Calculated properties

| Compound | Theory | Remark | Rate per path of hopping in the second easiest direction (25 °C) [s⁻¹] | Rate per path of hopping in the second easiest direction (100 °C) [s⁻¹] | Rate per path of hopping in the second easiest direction (250 °C) [s⁻¹] | Rate per path of hopping in the second easiest direction (400 °C) [s⁻¹] |
|---|---|---|---|---|---|---|
| Ru monomer on W(100) | transition-state theory on r2SCAN+rVV10 | this method missed its lab check on barriers; the slab's magnetism may be an artefact | 4e-16 | 1.5e-10 | 0.00035 | 1.2 |
| a single Ir adatom on Co(10-10) | transition-state theory on r2SCAN+rVV10 with RPBE's prefactor | this method missed its lab check on barriers | 9.4e-13 | 6.7e-08 | 0.023 | 27 |